Computed values

Calculations on ZrTaAlC (P-6m2, #187) with GGA-PBEsol (remark: without LO-TO splitting) yield a maximum zone-center phonon frequency (no LO-TO splitting) of 634 cm⁻¹.
With r2SCAN meta-GGA, we obtain for Ba₃Ti₂O₇ (Fmm2, #42) (-1.5% uniaxial strain along [010]) (remark: without LO-TO splitting) a maximum zone-center phonon frequency (no LO-TO splitting) of 644 cm⁻¹.